Simulation summary

r2SCAN+rVV10 run on InSiSe3 (P-31m), (10-12) surface, ending in Se over Se, InSi, Se and Se finished: change in distance of the outermost Se atoms from the slab midplane on relaxation = -0.05 Å
r²SCAN run on Y5Cu3 (P4/mmm), (101) surface, ending in half a plane of Cu over Cu and Y finished: change in distance of the outermost Cu atoms from the slab midplane on relaxation = -0.46 Å
r2SCAN+rVV10 run on LaY3Se6 (30-1) surface (No. 11), Se-terminated, with 2 Se beneath finished: change in distance of the outermost Se atoms from the slab midplane on relaxation = -0.10 Å
r2SCAN+rVV10 run on Ge3As2Se6 (01-111) surface (No. 166), Se-terminated, with Ge3As2Se4 beneath finished: change in distance of the outermost Se atoms from the slab midplane on relaxation = -0.23 Å